Calculated properties

ordered BaTe0.5Se0.5 (space group R-3m) was studied in r2SCAN+rVV10, where its modulus of elasticity in shear equals 21 GPa and its Young's modulus equals 52 GPa.

Within r2SCAN+U, MgMn5Ti(PO4)6 (space group P1) is found to have a modulus of elasticity in shear of 39 GPa and a Young's modulus of 104 GPa.

(KrF2)2·HF (space group Cm) was studied in r2SCAN+rVV10, where its modulus of elasticity in shear equals 8 GPa and its Young's modulus equals 21 GPa.

SrSn2 (space group P63/mmc) was studied in r2SCAN+rVV10, where its modulus of elasticity in shear equals 11 GPa and its Young's modulus equals 31 GPa.

Ta2Nb4C5 (space group C2/m) was studied in DFT (r2SCAN), where its modulus of elasticity in shear equals 172 GPa and its Young's modulus equals 422 GPa.

Ca3MnAsF5 (space group R-3m) was studied in r2SCAN+U, where its modulus of elasticity in shear equals 34 GPa and its Young's modulus equals 88 GPa.

Fe2TiGa (space group I4/mmm) was studied in DFT (r2SCAN), where its modulus of elasticity in shear equals 47 GPa and its Young's modulus equals 127 GPa.

Within r2SCAN+rVV10, KGaSe2 (space group I-4m2) is found to have a modulus of elasticity in shear of 22 GPa and a Young's modulus of 55 GPa.

BaIn2BiSb (space group P21/m) was studied in r2SCAN+rVV10, where its modulus of elasticity in shear equals 19 GPa and its Young's modulus equals 47 GPa.

Cu4FeGa3Rh2O11 (space group P3m1) was studied in r2SCAN+U, where its modulus of elasticity in shear equals 53 GPa and its Young's modulus equals 144 GPa.

Within DFT (r2SCAN), ZrFeSb (space group F-43m) is found to have a modulus of elasticity in shear of 71 GPa and a Young's modulus of 176 GPa.

TiVMnC (space group I4mm) was studied in DFT (r2SCAN), where its modulus of elasticity in shear equals 121 GPa and its Young's modulus equals 284 GPa.

Fe3Pt (space group Pm-3n) was studied in DFT (r2SCAN), where its modulus of elasticity in shear equals 90 GPa and its Young's modulus equals 234 GPa.

LiYCu2As2 (space group P-3m1) was studied in r2SCAN+U, where its modulus of elasticity in shear equals 51 GPa and its Young's modulus equals 127 GPa.

TiReO4 (space group I41md) was studied in r2SCAN+U, where its modulus of elasticity in shear equals 94 GPa and its Young's modulus equals 252 GPa.

Fe4CoBe20Al5 (space group I-4) was studied in DFT (r2SCAN), where its modulus of elasticity in shear equals 154.1 GPa and its Young's modulus equals 339 GPa.